formula, symmetry, case, method, remark, E_surf [J/m^2]
BaPt4In6(1 0 0) surface, I-42m, 10.6-Å-thick slab, HSE06, doubtful: it includes the strain energy of another functional's geometry, 1.35
HfNbMn2(1 1 0) surface, P4/mmm, 4.3-Å-thick slab, PBEsol+SOC, -, 2.41
TiPt2, Immm, "(010) surface, 11.3 Å film", LDA, doubtful: it includes the strain energy of another functional's geometry, 3.15
Ta2Nb4CN5(1 0 0) surface, C2/m, 16.9-Å-thick slab, LDA, doubtful: it includes the strain energy of another functional's geometry, 2.98